Relaxed structures from a DFT study of N on O's site next to Y on Zr's site in ZrO2 (P21/c); at a 3-fold site of O

They can include metastable forms, forms that only their symmetry keeps from distorting, and reference structures, such as a clean host or a free molecule. Many lattices were held, and may come from another functional. Learned potentials proposed many of the starting structures, and made any amorphous part.

A supercell with the defect (1 N, 47 O, 1 Y and 23 Zr atoms, charge +4), relaxed in r2SCAN:
72
Lattice="-6.0151 5.2249 5.2704 -6.0151 -5.2249 5.2704 3.43 0 10.5114" pbc="T T T"
O -3.42 1.033 3.36
Zr -1.846 -0.195 3.736
Zr -4.677 -2.846 4.131
Zr -4.663 2.424 4.215
O -3.03 -1.656 4.545
O -1.027 1.272 5.118
O -5.838 -1.281 5.343
O -0.689 -1.294 5.402
O -5.78 3.964 5.45
O -3.937 -3.598 6.04
O -3.814 1.573 5.973
Zr -2.042 2.661 6.272
Zr -2.308 -2.38 6.432
Zr -5.354 -4.902 6.741
Zr -5.157 0.132 6.666
Zr 0.145 0.21 6.76
O -3.456 -0.897 7.218
O -6.789 -3.846 7.739
O -6.58 1.284 7.839
O -1.445 1.257 7.764
O -6.206 -1.32 7.962
O -1.005 -1.336 8.018
O -6.258 3.894 8.049
N -3.529 2.459 8.238
O -4.437 -4.397 8.528
O -4.129 1.369 8.516
O -9.425 0.982 8.628
O 0.886 0.972 8.586
Zr -7.825 -0.288 9.017
Zr -2.444 -0.303 9.025
Zr 2.536 -0.201 8.968
O -3.845 3.356 9.052
Zr -5.47 -2.809 9.359
Zr -5.918 2.411 9.541
O -3.802 -1.649 9.729
O -9.116 -1.486 10.1
O -2.01 1.288 10.362
O -7.251 1.223 10.457
O -6.585 -1.315 10.56
O -1.428 -1.248 10.634
O -4.757 1.709 11.098
O -4.66 -3.587 11.191
O 0.375 1.658 11.187
Zr -3.027 -2.382 11.636
Zr -2.995 2.722 11.74
Zr -5.971 0.198 12.029
Zr -0.786 0.217 12.034
O -4.237 4.249 12.274
O 0.854 -0.956 12.402
O -4.306 -0.948 12.376
O -2.371 -3.903 13.038
O -2.359 1.314 13.047
O -7.471 1.417 13.024
O -7.227 -1.335 13.113
O -1.929 -1.338 13.261
O -1.931 3.873 13.322
O -5.116 0.995 13.797
Zr -3.505 -0.22 14.222
Y -8.546 0.045 14.345
Zr -6.413 -2.817 14.646
Zr -6.283 2.405 14.689
O -4.834 -1.567 15.043
O -4.663 3.568 15.037
O -2.88 -3.914 15.631
O -2.779 1.287 15.65
O -7.818 1.41 15.787
O -7.646 -1.327 15.944
O -5.459 1.549 16.506
Zr -4.011 -2.362 16.854
Zr -3.919 2.809 16.903
Zr -6.825 0.221 17.337
O -5.26 -1.08 17.799

A supercell with the defect (1 N, 47 O, 1 Y and 23 Zr atoms, charge +4), relaxed in HSE06:
72
Lattice="-6.0151 5.2249 5.2704 -6.0151 -5.2249 5.2704 3.43 0 10.5114" pbc="T T T"
O -3.429 1.024 3.358
Zr -1.853 -0.195 3.735
Zr -4.676 -2.848 4.132
Zr -4.663 2.415 4.224
O -3.03 -1.658 4.55
O -1.019 1.267 5.116
O -5.846 -1.277 5.346
O -0.697 -1.297 5.41
O -5.778 3.969 5.461
O -3.942 -3.593 6.033
O -3.821 1.575 5.974
Zr -2.035 2.648 6.264
Zr -2.319 -2.376 6.432
Zr -5.362 -4.886 6.745
Zr -5.162 0.131 6.665
Zr 0.15 0.206 6.769
O -3.459 -0.894 7.227
O -6.788 -3.84 7.738
O -6.568 1.291 7.841
O -1.432 1.255 7.76
O -6.211 -1.317 7.965
O -1.014 -1.338 8.027
O -6.277 3.9 8.057
N -3.531 2.467 8.24
O -4.43 -4.377 8.516
O -4.118 1.395 8.518
O -9.432 0.975 8.631
O 0.888 0.964 8.587
Zr -7.828 -0.288 9.016
Zr -2.44 -0.304 9.026
Zr 2.539 -0.206 8.967
O -3.862 3.374 9.01
Zr -5.464 -2.804 9.368
Zr -5.927 2.416 9.549
O -3.797 -1.649 9.736
O -9.097 -1.519 10.074
O -2.001 1.289 10.359
O -7.244 1.219 10.456
O -6.588 -1.317 10.561
O -1.437 -1.245 10.638
O -4.758 1.721 11.093
O -4.661 -3.588 11.19
O 0.371 1.664 11.19
Zr -3.03 -2.382 11.633
Zr -2.991 2.724 11.748
Zr -5.969 0.199 12.033
Zr -0.782 0.217 12.038
O -4.236 4.244 12.29
O 0.852 -0.951 12.406
O -4.304 -0.944 12.377
O -2.365 -3.904 13.038
O -2.359 1.311 13.044
O -7.465 1.42 13.019
O -7.232 -1.336 13.105
O -1.938 -1.343 13.263
O -1.933 3.867 13.328
O -5.127 0.982 13.806
Zr -3.508 -0.225 14.218
Y -8.539 0.053 14.337
Zr -6.407 -2.824 14.65
Zr -6.278 2.406 14.696
O -4.827 -1.583 15.038
O -4.658 3.565 15.043
O -2.874 -3.914 15.63
O -2.78 1.284 15.652
O -7.813 1.411 15.784
O -7.661 -1.322 15.944
O -5.469 1.572 16.515
Zr -4.016 -2.359 16.853
Zr -3.918 2.816 16.904
Zr -6.824 0.229 17.341
O -5.245 -1.052 17.781

A supercell with the defect (1 N, 47 O, 1 Y and 23 Zr atoms, charge +4), relaxed in PBEsol:
72
Lattice="-6.0151 5.2249 5.2704 -6.0151 -5.2249 5.2704 3.43 0 10.5114" pbc="T T T"
O -3.431 1.015 3.373
Zr -1.848 -0.204 3.741
Zr -4.684 -2.855 4.136
Zr -4.669 2.414 4.217
O -3.024 -1.673 4.538
O -1.026 1.267 5.125
O -5.838 -1.277 5.344
O -0.692 -1.291 5.405
O -5.776 3.972 5.449
O -3.944 -3.594 6.045
O -3.825 1.584 5.984
Zr -2.039 2.658 6.275
Zr -2.309 -2.375 6.429
Zr -5.369 -4.889 6.749
Zr -5.167 0.138 6.673
Zr 0.147 0.214 6.768
O -3.455 -0.891 7.212
O -6.797 -3.836 7.749
O -6.577 1.292 7.839
O -1.439 1.252 7.77
O -6.206 -1.318 7.965
O -1.007 -1.343 8.019
O -6.267 3.9 8.049
N -3.517 2.447 8.215
O -4.437 -4.389 8.531
O -4.123 1.36 8.527
O -9.435 0.968 8.641
O 0.883 0.959 8.601
Zr -7.822 -0.293 9.017
Zr -2.442 -0.309 9.024
Zr 2.541 -0.209 8.971
O -3.867 3.378 8.983
Zr -5.474 -2.813 9.368
Zr -5.916 2.415 9.544
O -3.798 -1.657 9.725
O -9.1 -1.519 10.068
O -2.008 1.284 10.369
O -7.245 1.218 10.457
O -6.586 -1.313 10.565
O -1.428 -1.249 10.637
O -4.754 1.732 11.104
O -4.668 -3.573 11.206
O 0.366 1.675 11.203
Zr -3.023 -2.374 11.635
Zr -2.984 2.732 11.745
Zr -5.97 0.205 12.027
Zr -0.79 0.222 12.039
O -4.233 4.254 12.287
O -4.293 -0.929 12.364
O 0.858 -0.942 12.397
O -2.373 -3.9 13.042
O -7.468 1.417 13.021
O -7.219 -1.337 13.113
O -2.36 1.318 13.055
O -1.929 -1.341 13.262
O -1.923 3.872 13.321
O -5.127 0.977 13.813
Zr -3.502 -0.226 14.222
Y -8.538 0.046 14.333
Zr -6.415 -2.826 14.649
Zr -6.285 2.401 14.694
O -4.824 -1.586 15.028
O -4.658 3.559 15.036
O -2.887 -3.911 15.635
O -2.787 1.285 15.655
O -7.822 1.406 15.786
O -7.652 -1.322 15.938
O -5.472 1.574 16.523
Zr -4.01 -2.353 16.851
Zr -3.916 2.819 16.905
Zr -6.829 0.23 17.341
O -5.246 -1.05 17.776

A supercell with the defect (1 N, 47 O, 1 Y and 23 Zr atoms, charge +4), relaxed in RPBE:
72
Lattice="-6.0151 5.2249 5.2704 -6.0151 -5.2249 5.2704 3.43 0 10.5114" pbc="T T T"
O -3.398 1.06 3.348
Zr -1.843 -0.198 3.739
Zr -4.673 -2.851 4.128
Zr -4.657 2.425 4.217
O -3.043 -1.637 4.557
O -1.025 1.277 5.117
O -5.839 -1.285 5.345
O -0.684 -1.293 5.403
O -5.782 3.957 5.453
O -3.924 -3.612 6.034
O -3.797 1.554 5.961
Zr -2.042 2.674 6.277
Zr -2.308 -2.374 6.436
Zr -5.345 -4.906 6.733
Zr -5.159 0.135 6.663
Zr 0.148 0.218 6.757
O -3.466 -0.908 7.226
O -6.787 -3.851 7.735
O -6.59 1.277 7.836
O -1.447 1.257 7.768
O -6.208 -1.321 7.961
O -1 -1.335 8.019
O -6.255 3.892 8.048
N -3.533 2.467 8.222
O -4.427 -4.392 8.52
O -4.137 1.366 8.514
O -9.405 1.002 8.613
O 0.905 1.005 8.569
Zr -7.83 -0.298 9.023
Zr -2.443 -0.305 9.03
Zr 2.534 -0.203 8.971
O -3.864 3.376 9.035
Zr -5.468 -2.816 9.352
Zr -5.923 2.402 9.541
O -3.816 -1.63 9.738
O -9.142 -1.443 10.151
O -2.011 1.288 10.367
O -7.262 1.219 10.462
O -6.58 -1.316 10.559
O -1.426 -1.252 10.639
O -4.75 1.695 11.087
O -4.636 -3.612 11.17
O 0.395 1.635 11.171
Zr -3.028 -2.378 11.638
Zr -2.999 2.721 11.745
Zr -5.972 0.202 12.028
Zr -0.784 0.223 12.033
O -4.25 4.235 12.278
O -4.327 -0.976 12.393
O 0.835 -0.981 12.418
O -2.368 -3.906 13.033
O -2.355 1.311 13.049
O -7.472 1.414 13.028
O -7.223 -1.328 13.119
O -1.929 -1.337 13.266
O -1.932 3.875 13.328
O -5.088 1.026 13.773
Zr -3.507 -0.226 14.226
Y -8.546 0.046 14.347
Zr -6.414 -2.816 14.646
Zr -6.28 2.4 14.685
O -4.862 -1.531 15.069
O -4.683 3.592 15.052
O -2.88 -3.912 15.627
O -2.777 1.29 15.646
O -7.814 1.41 15.785
O -7.654 -1.327 15.946
O -5.437 1.514 16.488
Zr -4.011 -2.359 16.86
Zr -3.923 2.81 16.909
Zr -6.822 0.219 17.334
O -5.289 -1.123 17.834
